DFT results

Q: What does r2SCAN+rVV10 give for an O atom (in HO3Ru; bonded to Ru, and to Ge of the surface) of reacted RuO4 (split into GeHO3Ru (with GeH from the slab, on Ge) and O (on Ge)) on Ge(100)-(2×1):H with H–Ge–Ge–H dimers (coverage 0.78 × 10¹⁴ cm⁻²) (remark: other products may be lower)?
A: The length of the O–Ru bond is 1.91 Å, the oxygen–germanium bond distance to the surface is 1.85 Å and the perpendicular height above the outermost heavy atom of the adsorbate-free substrate is 1.6 Å.